tetragonal Ba2 O6 Sn1 Ti1 (space group P4/mmm), +1.5% biaxial strain in the (001) plane, other dimensions held
functional: GGA-PBE
strain energy per atom: 6.207 meV/atom
mean in-plane stress (negative in compression): 4.856 GPa

beta-gallium selenide (space group P6₃/mmc), -0.75% biaxial strain in the (0001) plane
functional: PBE+D3(BJ)
strain energy per atom: 1.166 meV/atom
mean in-plane stress (negative in compression): -0.864 GPa

hexagonal Ge3 Hf1 Ni6 Si3 (space group P-6m2), -0.75% biaxial strain in the (0001) plane
functional: PET-MAD-S 1.6 (machine-learned potential)
strain energy per atom: 1.345 meV/atom
mean in-plane stress (negative in compression): -2.333 GPa

In6Se7 (space group P21/m), +2% uniaxial strain along [100]
functional: GGA-PBEsol
strain energy per atom: 1.596 meV/atom
stress along the uniaxial loading direction (positive for tension): 1.007 GPa

Pb5S2Se3 (space group R-3m), +1% uniaxial strain along [11-20]
functional: PET-OMat-S (machine-learned potential)
strain energy per atom: 0.386 meV/atom
stress along the uniaxial loading direction (positive for tension): 0.449 GPa

α-silicon nitride, -1.5% uniaxial strain along [11-20]
functional: PET-OMAD-S (machine-learned potential)
strain energy per atom: 2.348 meV/atom
stress along the uniaxial loading direction (positive for tension): -4.791 GPa

MgNiFe4O8 (space group R3m), -2.4% biaxial strain in the (0001) plane
functional: r²SCAN
remark: not the ground state; doubtful
strain energy per atom: 13.04 meV/atom

CuPt-ordered GaAlAs₂, +2.4% biaxial strain in the (0001) plane
functional: GFN1-xTB (tight binding)
strain energy per atom: 9.432 meV/atom
mean in-plane stress (negative in compression): 2.674 GPa

tetragonal C1 N1 Ti2 (space group P4/mmm), +1.6% uniaxial strain along [100], other dimensions held
functional: PET-MAD-S 1.6 (machine-learned potential)
strain energy per atom: 3.706 meV/atom
stress along the uniaxial loading direction (positive for tension): 7.392 GPa

orthorhombic La2 Ni1 O4 (space group Fmmm), +2.4% biaxial strain in the (110) plane, other dimensions held
functional: PET-OMat-S (machine-learned potential)
strain energy per atom: 15.64 meV/atom
mean in-plane stress (negative in compression): 7.186 GPa

TiNiCu2Al8 (space group P422), +1.2% biaxial strain in the (110) plane
functional: SevenNet-l3i5 (machine-learned potential)
strain energy per atom: 1.342 meV/atom
mean in-plane stress (negative in compression): 1.135 GPa

Mg2ZnO3 (space group C2/m), +1.5% biaxial strain in the (001) plane, other dimensions held
functional: MACE-MPA-0 (machine-learned potential)
strain energy per atom: 5.100 meV/atom
mean in-plane stress (negative in compression): 5.364 GPa